We ran rev-vdW-DF2//r2SCAN+rVV10 on the reaction Si(OH)(OtBu)3 → Si(OtBu)3* + OH* (Si(OH)(OtBu)3 = tris(tert-butoxy)(hydroxy)silane) at a full inhibitor layer of aniline (bound by aniline → C6H6N* + ½ H2; 2.7 per nm²) on W (110), bare (1.48 nm² cell) (remark: not checked against measurements) and found that its reaction energy to the adsorbed products, relative to the separated reactants is -0.40 eV.
We ran rev-vdW-DF2//r2SCAN+rVV10 on the reaction C4H7O* + H2O → butanal + OH* at a full inhibitor layer of butanal (bound by butanal → C4H7O* + H*; 3.8 per nm²) on clean C54-TiSi2(001) surface (1.57 nm² cell) (remark: r2SCAN+rVV10 missed its lab check on layers' densities and losses; the slab has a lower form) and found that its reaction energy to the adsorbed products, relative to the separated reactants is -0.94 eV, its energy of the separated products relative to the separated reactants is 0.33 eV and its by-product desorption energy is 1.28 eV.
We ran rev-vdW-DF2//r2SCAN+rVV10 on the reaction C4H9S* + H2 → BuSH + H* at a full inhibitor layer of butanethiol (bound by BuSH + OH* → C4H9S* + H2O; 3.8 per nm²) on disordered RuO2 layer on Ru(0001), with 3.8 OH per nm² (a model of ruthenium's native oxide) (1.57 nm² cell) (remark: r2SCAN+rVV10 missed its lab check on layers' densities and losses; a structure isn't fully relaxed; its electronic state is in doubt; one patch of a glass that a learned potential made; other bonds change too) and found that its reaction energy to the adsorbed products, relative to the separated reactants is -0.12 eV and its by-product desorption energy is 1.79 eV.
We ran HSE06-D3(BJ)//r2SCAN+rVV10 on the reaction Mo(C6H6)* + H2 → Mo(H2)* + C6H6 (with further changes of bonds, with the co-reactant's H-H bond parted) on Si(100)-(2×1), with one H on each dimer atom, carrying the product of Mo(C6H6)2 → Mo(C6H6)* + C6H6 (1.18 nm² cell) (remark: not checked against measurements; other bonds change too; the precursor's own reaction is doubtful; the reference surface isn't in its lowest form; the reference surface relaxed to a lower form) and found that its energy of the separated products relative to the separated reactants is 1.69 eV.
We ran optB88-vdW//r2SCAN+rVV10 on the reaction O-H* + Hf(NMe2)4 → O-Hf(NMe2)3* + HNMe2 (Hf(NMe2)4 = tetrakis(dimethylamido)hafnium) at a full inhibitor layer of (dimethylamino)trimethylsilane (bound by SiMe3(NMe2) + H* → SiC3H9* + C2H7N; 3.3 per nm²), less one molecule per cell, on Si0.5Ge0.5(100) whose mixed Si-Ge dimers bear OH on Si and H on Ge, on alternating sides of the row (1.22 nm² cell) (remark: not checked against measurements; one random arrangement of the alloy) and found that its reaction energy to the adsorbed products, relative to the separated reactants is -1.32 eV and its energy of the separated products relative to the separated reactants is -1.45 eV.
When the reaction [C2H3O2]* + RuCpEt(CO)2 → [C2H3O2]Ru(C5H5)Et(CO)* + CO (RuCpEt(CO)2 = dicarbonyl(cyclopentadienyl)(ethyl)ruthenium) at a full inhibitor layer of acetic acid (bound by AcOH + OH* → C2H3O2* + H2O; 3.4 per nm²), less one molecule per cell, on amorphous SiO2 film surface with an areal OH density of 4.1/nm² (1.45 nm² cell) is calculated with optB88-vdW//r2SCAN+rVV10 (remark: not checked against measurements; one patch of a glass that a learned potential made; the slab has a lower form), the reaction energy to the adsorbed products, relative to the separated reactants is 0.81 eV and the energy of the separated products relative to the separated reactants is 1.11 eV.
When the reaction O-H* + Mo(PhEt)2 → O-Mo(PhEt)(PhEt·H)* (Mo(PhEt)2 = bis(ethylbenzene)molybdenum) on β-Si3N4(0001) with 6.0 OH and 6.0 NH per nm² (1.50 nm² cell) is calculated with optB88-vdW//r2SCAN+rVV10 (remark: not checked against measurements; the slab has a lower form), the reaction energy to the adsorbed products, relative to the separated reactants is -0.60 eV.
We ran rev-vdW-DF2//r2SCAN+rVV10 on the reaction Ru(acac)2* + H2 → RuH(acac)* + Hacac on amorphous Ta2O5 with 4.7 OH per nm², carrying the product of O-H* + Ru(acac)3 → O-Ru(acac)2* + Hacac (1.27 nm² cell) (remark: not checked against measurements; a structure isn't fully relaxed; one patch of a glass that a learned potential made; the slab has a lower form) and found that its reaction energy to the adsorbed products, relative to the separated reactants is 0.70 eV and its energy of the separated products relative to the separated reactants is 1.24 eV.
We ran rev-vdW-DF2//r2SCAN+rVV10 on the reaction Mo(CO)6 → Mo(CO)5* + CO* at a full inhibitor layer of acetic acid (bound by AcOH → C2H3O2* + ½ H2; 5.6 per nm²), less one molecule per cell, on TiN(100) (clean surface) (1.78 nm² cell) (remark: not checked against measurements) and found that its reaction energy to the adsorbed products, relative to the separated reactants is -0.15 eV.
We ran HSE06-D3(BJ)//r2SCAN+rVV10 on the reaction Si-H* + Ru(dmbd)(CO)3 → Si-Ru(CO)3(dmbd·H)* (Ru(dmbd)(CO)3 = tricarbonyl(2,3-dimethylbutadiene)ruthenium) on fully H-covered 4H-SiC(0001) with one adatom on each top Si site (0.98 nm² cell) (remark: not checked against measurements; on the hexagonally stacked one of this polytype's two terraces) and found that its reaction energy to the adsorbed products, relative to the separated reactants is 0.94 eV.
When the reaction Hf(NMe2)4 → HfC6H18N3* + C2H6N* (Hf(NMe2)4 = tetrakis(dimethylamido)hafnium) at a full inhibitor layer of (dimethylamino)trimethylsilane (bound by SiMe3(NMe2) → SiC3H9* + C2H6N*; 1.1 per nm²) on Mo(110) surface covered by half a monolayer of oxygen on triply coordinated sites in a (2×1) pattern (1.82 nm² cell) is calculated with optB88-vdW//r2SCAN+rVV10 (remark: not checked against measurements; the inhibitors move aside, over an unknown barrier), the reaction energy to the adsorbed products, relative to the separated reactants is -1.50 eV.
We ran rev-vdW-DF2//r2SCAN+rVV10 on the reaction Ru(EtCp)(NC4H4) → Ru(EtCp)* + NC4H4* (Ru(EtCp)(NC4H4) = (ethylcyclopentadienyl)(pyrrolyl)ruthenium) at a full inhibitor layer of aniline (bound by aniline → C6H6N* + ½ H2; 5.4 per nm²), less one molecule per cell, on Cu (111), bare (1.48 nm² cell) (remark: not checked against measurements; a surface atom is drawn up, over an unknown barrier) and found that its reaction energy to the adsorbed products, relative to the separated reactants is 1.27 eV.
When the reaction HfCl4 → HfCl3* + Cl* at a full inhibitor layer of aniline (bound by aniline + OH* → C6H6N* + H2O; 3.3 per nm²), less one molecule per cell, on hydroxyl-covered hexagonal La2O3(0001) (OH coverage 10.0 nm⁻²) (1.20 nm² cell) is calculated with rev-vdW-DF2//r2SCAN+rVV10 (remark: not checked against measurements; other bonds change too; the inhibitors move aside, over an unknown barrier; the slab has a lower form; the surface has many forms, and lower ones may exist), the reaction energy to the adsorbed products, relative to the separated reactants is -1.90 eV.
When the reaction Hf(NMe2)4 → HfC8H24N4(H)* (in which the surface's O-H bond parts, with what it took from the surface in brackets; Hf(NMe2)4 = tetrakis(dimethylamido)hafnium) at a full inhibitor layer of dichlorodimethylsilane (bound by SiMe2Cl2 + H* → SiC2H6Cl* + HCl; 3.3 per nm²), less one molecule per cell, on amorphous HfO2 with 6.7 OH per nm² (1.19 nm² cell) is calculated with ωB97M-V//r2SCAN+rVV10 (remark: not checked against measurements; a product has no bond to the surface, and might desorb; one patch of a glass that a learned potential made), the reaction energy to the adsorbed products, relative to the separated reactants is -0.69 eV.
When the reaction C8H20NSi* → CH2* + C7H18NSi* at a full inhibitor layer of butyl(dimethylamino)dimethylsilane (bound by SiMe2(nBu)(NMe2) → SiC8H20N* + ½ H2; 1.9 per nm²) on Ru (0001), bare (1.57 nm² cell) is calculated with optB88-vdW//r2SCAN+rVV10 (remark: r2SCAN+rVV10 missed its lab check on layers' densities and losses; the products may lie far above their lowest places), the reaction energy with products adsorbed is -0.10 eV.
When the reaction Ru(dmbd)(CO)2* + H2 → RuH(dmbd)(CO)2* + H* (with that H on an atom that held the fragment) on amorphous MoO3 with 4.1 OH per nm² (a model of molybdenum's native oxide), carrying the product of Ru(dmbd)(CO)3 → Ru(dmbd)(CO)2* + CO (1.46 nm² cell) is calculated with r2SCAN+rVV10 (remark: not checked against measurements; a structure isn't fully relaxed; its electronic state is in doubt; one patch of a glass that a learned potential made; the precursor's own reaction is doubtful; the reference surface relaxed to a lower form), the reaction energy to the adsorbed products, relative to the separated reactants is -0.88 eV.